Q: What does r2SCAN meta-GGA give for lutetium-doped tetragonal Hf0.5Zr0.5O2 (space group P42/nmc) with Lu on 18.8% of its cation sites and compensating vacancies on 4.69% of its O sites (stress-free, Hf13Zr13Lu6O61 SQS supercell, one configuration) (remark: the same calculation in r2SCAN+rVV10 missed its lab check; the polar phase is strongly distorted; the tetragonal cell has distorted in this method; nearer to cubic than to tetragonal)?
A: The total energy relative to the ferroelectric orthorhombic phase (Pca21) is -40.6 meV per formula unit.

Task: estimate the DFT (PBEsol) result for silicon-doped HfO2, antipolar orthorhombic phase (Pbca), dopant concentration 3.12% of cation sites (stress-free, Hf31SiO64 SQS supercell, one configuration) (remark: not checked against measurements).
Answer: total energy relative to the ferroelectric orthorhombic phase (Pca21) -3.3 meV per formula unit

Q: What does r2SCAN meta-GGA give for (Al, F)-codoped HfO2 in the antipolar Pbca structure (3.12% cation and 1.56% anion substitution, respectively) (stress-free, Hf31AlO63F SQS supercell, one configuration) (remark: not checked against measurements)?
A: The total energy relative to the ferroelectric orthorhombic phase (Pca21) is -5.0 meV per formula unit.

Q: What does DFT (PBEsol) give for P42/nmc Hf0.5Zr0.5O2 containing 6.25 cation% Al, 3.12 cation% Ce and compensating vacancies on 1.56% of O sites (stress-free, Zr15Hf14Al2CeO63 SQS supercell, one configuration) (remark: the same calculation in r2SCAN+rVV10 missed its lab check; the tetragonal cell is distorted, and is tetragonal only on average)?
A: The total energy relative to the ferroelectric orthorhombic phase (Pca21) is -14.8 meV per formula unit.

Task: estimate the DFT-LDA result for ZrO2 with the monoclinic P21/c structure, Be acceptors on 3.12% of the cation sublattice, O-site vacancies (1.56%) providing charge compensation (stress-free, Zr31BeO63 SQS supercell, one configuration) (remark: not checked against measurements).
Answer: total energy relative to the ferroelectric orthorhombic phase (Pca21) -48.4 meV per formula unit

Q: What does DFT (PBEsol) give for Ti-doped tetragonal ZrO2 (P42/nmc) with 12.5% of the cation sites substituted (stress-free, Zr28Ti4O64 SQS supercell, one configuration) (remark: the same calculation in r2SCAN+rVV10 missed its lab check)?
A: The total energy relative to the ferroelectric orthorhombic phase (Pca21) is 10.1 meV per formula unit.

Task: estimate the r2SCAN+rVV10 result for antipolar orthorhombic ZrO2 (space group Pbca) in which yttrium and titanium substitute for 6.25% and 3.12% of the cations, respectively, and 1.56% of the oxygen sites are left empty to compensate (stress-free, Zr29Y2TiO63 SQS supercell, one configuration) (remark: not checked against measurements).
Answer: total energy relative to the ferroelectric orthorhombic phase (Pca21) -13.3 meV per formula unit

Task: estimate the HSE06 on r2SCAN+rVV10 geometries result for antipolar orthorhombic (Pbca) ZrO2 with Ge on 6.25% of the cation sites (stress-free, one quasi-random Zr30Ge2O64 cell) (remark: not checked against measurements).
Answer: total energy relative to the ferroelectric orthorhombic phase (Pca21) 27.2 meV per formula unit

Task: estimate the HSE06 on r2SCAN+rVV10 geometries result for P21/c-phase HfO2 doped with tungsten (12.5% of cation sites), charge-balanced by cation vacancies (6.25% of cation sites) (stress-free, Hf26W4O64 SQS supercell, one configuration) (remark: not checked against measurements).
Answer: total energy relative to the ferroelectric orthorhombic phase (Pca21) -67.0 meV per formula unit

Q: What does r2SCAN+rVV10 give for Si-doped tetragonal Hf0.5Zr0.5O2 (P42/nmc) with 6.25% of the cation sites substituted (stress-free, Hf15Zr15Si2O64 SQS supercell, one configuration) (remark: this method missed its lab check; the tetragonal cell is distorted, and is tetragonal only on average)?
A: The total energy relative to the ferroelectric orthorhombic phase (Pca21) is -24.9 meV per formula unit.

Q: What does r2SCAN meta-GGA give for monoclinic ZrO2 of space group P21/c doped with La (6.25% of cation sites) and Gd (6.25% of cation sites), compensated by vacancies on 3.12% of O sites (stress-free, Zr28La2Gd2O62 SQS supercell, one configuration) (remark: not checked against measurements; the polar phase is strongly distorted)?
A: The total energy relative to the ferroelectric orthorhombic phase (Pca21) is -13.7 meV per formula unit.

Q: What does DFT (PBEsol) give for monoclinic (P21/c) HfO2 with Y on 6.25% of the cation sites, compensating vacancies on 1.56% of the O sites and uncompensated vacancies on 3.12% of the O sites (stress-free, one quasi-random Hf30Y2O61 cell) (remark: not checked against measurements; an electronic state is unsure)?
A: The total energy relative to the ferroelectric orthorhombic phase (Pca21) is -38.6 meV per formula unit.